DFT results

Y$_{3}$Ni$_{2}$Si$_{2}$ (Immm, no. 71) by DFT (r2SCAN) → lightness in the CIE L*a*b* color space 76, CIELAB a* (+ red, − green) 0.00, b* coordinate in CIELAB colour space 13, chroma in the CIE L*a*b* colour space 13
LaPt$_{2}$AuSi (P4/nmm, no. 129) by DFT (r2SCAN) → interband imaginary permittivity ε″ at 0.5 eV 85, interband imaginary permittivity ε″ at 0.75 eV 36, interband imaginary permittivity ε″ at 1 eV 27, interband imaginary permittivity ε″ at 1.25 eV 18, interband imaginary permittivity ε″ at 1.5 eV 14, interband imaginary permittivity ε″ at 2 eV 8.8
BaZnAl$_{3}$ (I4mm, no. 107) by DFT (r2SCAN) → N_5d(E$_{F}$) of Ba in states/(eV·Ba atom) 0.42, N_3d(E$_{F}$) of Zn in states/(eV·Zn atom) 0.010, N_3p(E$_{F}$) of Al in states/(eV·Al atom) 0.33
Hf$_{2}$TiPt$_{9}$ (P4/mmm, no. 123) by DFT (r2SCAN) → V/N 15.8 Å^3/atom
Ca2Cu2Ag (C2/c) by DFT (r2SCAN) → ρλ product along the least favorable axis 21.3 ×10⁻¹⁶ Ω m²
AgInSn$_{2}$Br$_{6}$ (R3, no. 146) by r2SCAN+rVV10 → V/N 33.1 Å^3/atom
Hf3Ru2 (P4/mmm) by DFT (r2SCAN) → interband imaginary permittivity ε″ at 0.5 eV 61, interband imaginary permittivity ε″ at 0.75 eV 37, interband imaginary permittivity ε″ at 1 eV 36, interband imaginary permittivity ε″ at 1.25 eV 29, interband imaginary permittivity ε″ at 1.5 eV 24, interband imaginary permittivity ε″ at 2 eV 21
MgAg6In2 (P42/mnm) by DFT (r2SCAN) → formation energy per atom -0.08 eV/atom
ScZrNS (R3m) by DFT (r2SCAN) → unscreened Drude plasma frequency ħω_p 1.89 eV, smallest eigenvalue of the unscreened plasma frequency tensor 1.44 eV, energy of the lowest-lying plasmon 19.43 eV, solar absorptance of an opaque sample 50 %, visible transmittance T$_{vis}$ at a film thickness of 10 nm 35 %, hyperbolic window width 0.00 eV
CaV$_{2}$Ir$_{2}$ (I4/mmm, no. 139), 193Ir Mössbauer effect by DFT (r2SCAN) → Ir isomer shift δ (vs. Ir metal) 2.94 mm/s
MoCo2Ir (Cmcm) by DFT (r2SCAN) → max. atomic-sphere spin moment m$_{s}$ 1.36 μ_B, altermagnetic stabilisation energy, min E$_{other}$ − min E$_{AM}$ -115 meV per magnetic atom
Pt$_{2}$Te (C2/m, no. 12) by hybrid DFT (HSE06) → calculated band gap with SOC 0.00 eV